Calculated properties

tetragonal RbKBrI (space group P4/mmm), neutral vacancy on the I sublattice, 32-atom cell by hybrid DFT (HSE06) -> theoretical widest band gap in the vicinity of the Fermi level 3.867 eV, theoretical energy separation between the highest filled and lowest empty states 0.504 eV, net spin magnetic moment per cell 1 μB, maximum site-projected spin moment 0.009 μB
Mo2SSeTe2, isolated sheet by HSE12 -> theoretical widest band gap in the vicinity of the Fermi level 1.927 eV, theoretical energy separation between the highest filled and lowest empty states 1.927 eV
beta-cristobalite silicon dioxide (space group I-42d), Ge-on-O substitution, 1 in 16 by hybrid DFT (HSE06) -> theoretical widest band gap in the vicinity of the Fermi level 2.419 eV, theoretical energy separation between the highest filled and lowest empty states 2.147 eV [measured: undoped SiO2 (amorphous, fused silica): band gap = 8.9 eV]
InAlPSb (space group Cm) by SCAN -> theoretical widest band gap in the vicinity of the Fermi level 0.215 eV, theoretical energy separation between the highest filled and lowest empty states 0.215 eV
monoclinic Cs2CaCd2O4 (space group C2/m) by hybrid DFT (HSE06) -> theoretical widest band gap in the vicinity of the Fermi level 2.738 eV, theoretical energy separation between the highest filled and lowest empty states 2.738 eV
monoclinic Pb4SeTe3 (space group Pm), neutral Se-on-Te antisite defect (site 2 of 3), 32-atom cell by BLYP -> theoretical widest band gap in the vicinity of the Fermi level 0.442 eV, theoretical energy separation between the highest filled and lowest empty states 0.442 eV
triclinic Mo4SSe3Te4 (space group P1) by r²SCAN+rVV10 -> theoretical widest band gap in the vicinity of the Fermi level 0.589 eV, theoretical energy separation between the highest filled and lowest empty states 0.589 eV
tetragonal Fr2AsOF5 (space group I4mm) by hybrid DFT (HSE06) -> theoretical widest band gap in the vicinity of the Fermi level 5.137 eV, theoretical energy separation between the highest filled and lowest empty states 5.137 eV
In2Ga2P3As (space group Pm), neutral P-on-As antisite (next to 1 Ga and 3 In), 32-atom cell by r²SCAN+rVV10 -> theoretical widest band gap in the vicinity of the Fermi level 0.995 eV, theoretical energy separation between the highest filled and lowest empty states 0.995 eV
orthorhombic magnesium aluminum oxide (space group Cmcm), Zr-on-Mg substitution, 1 in 6 by hybrid DFT (HSE06) -> theoretical widest band gap in the vicinity of the Fermi level 5.965 eV, theoretical energy separation between the highest filled and lowest empty states 0.613 eV, net spin magnetic moment per cell 0.000 μB, maximum site-projected spin moment 0.033 μB
ZB indium(III) phosphide, Hf-on-In substitution, 1 in 16 by DD-RSH-CAM (remark: doubtful: the moment doesn't fit the electron count, so bands are partly filled on this k-mesh) -> theoretical widest band gap in the vicinity of the Fermi level 1.316 eV, theoretical energy separation between the highest filled and lowest empty states 0.000 eV, net spin magnetic moment per cell 0.750 μB, maximum site-projected spin moment 0.313 μB [measured: undoped InP (F-43m): band gap = 1.42 eV]
CuInSiTe4 (space group I-4), Cd substituting for In, 1 in 5 by SCAN+rVV10 -> theoretical widest band gap in the vicinity of the Fermi level 1.219 eV, theoretical energy separation between the highest filled and lowest empty states 0.000 eV
Ga2TeSe, isolated sheet by hybrid DFT (HSE06) -> theoretical widest band gap in the vicinity of the Fermi level 2.260 eV, theoretical energy separation between the highest filled and lowest empty states 2.260 eV
cubic MgNbRuAl (space group F-43m) by hybrid DFT (HSE06) -> theoretical widest band gap in the vicinity of the Fermi level 0.848 eV, theoretical energy separation between the highest filled and lowest empty states 0.848 eV
Ba3Sr3As4P2 (space group P-62m), neutral Cu interstitial, 36-atom cell by hybrid DFT (HSE06) -> theoretical widest band gap in the vicinity of the Fermi level 0.655 eV, theoretical energy separation between the highest filled and lowest empty states 0.000 eV
monoclinic CaP2O4H4 (space group C2/c), N-on-O substitution (2-fold site), 1 in 16 by DD-RSH-CAM (remark: doubtful) -> theoretical widest band gap in the vicinity of the Fermi level 5.977 eV